Si<sub>2</sub>CO<sub>2</sub> (space group I4<sub>1</sub>/amd) by r²SCAN+rVV10 -> cell volume per atom 11 Å³ per atom
Fe<sub>3</sub>Sn<sub>7</sub> (space group Im-3m), spin-paired calculation by r²SCAN -> cell volume per atom 19 Å³ per atom
AlTa<sub>3</sub>N<sub>6</sub> (space group P2<sub>1</sub>/m) by r²SCAN -> theoretical band gap E<sub>g</sub> 0.0 eV
TaRh<sub>3</sub>Si (space group P6<sub>3</sub>/mmc) by r²SCAN -> cell volume per atom 15 Å³ per atom
Y2NiSnSe6 (space group P21/c) by r²SCAN+rVV10 -> largest atom-resolved magnetic moment 1.27 μ_B, J<sub>s</sub> 0.00 T, lowest energy among non-FM spin configurations, referenced to FM -19 meV per magnetic atom
Y2VTe5 (space group C2/m) by r²SCAN+rVV10 -> ΔE<sub>f</sub> -1.2 eV per atom
CoB (space group R-3m) by r²SCAN -> mass per unit volume 6.98 g/cm3, decomposition energy (negative if stable) 288 meV per atom, atomization energy per atom 5.46 eV per atom, total DOS at the Fermi energy 0.17 per eV per atom [observed: CoB (orthorhombic, Pnma): density = 7.32 g/cm³]
(11-1) CrIrO<sub>5</sub> surface (space group C2) by r²SCAN -> surface energy 1.0 J m-2